Computed values

interstitial O near the interface of SiO₂ with the ±c faces of 4H-SiC, 0.7 Å into the amorphous SiO2 from interface 1, the Si face, (0001), of 4H-SiC against SiO2, bonded to 1 C + 1 Si at charge +2, bonded to 1 Si at charge -2 | TASK (remark: one site in one model; shallow levels aren't counted) | stable charge state q at E_F = E_V (4H-SiC): 2 e | defect charge state with the Fermi level at the conduction band edge of 4H-SiC: 0.00 e
C on Si's site near the interface of Al2O3 on 4H-SiC(0001), 0.6 Å into the 4H-SiC from interface 2, the C face, (000-1), of 4H-SiC against Al2O3, at a site bonded to 4 C | r²SCAN (remark: one site in one model; shallow levels aren't counted; includes a wider rearrangement of the stack) | stable charge state q at E_F = E_V (4H-SiC): 2 e | defect charge state with the Fermi level at the conduction band edge of 4H-SiC: -2 e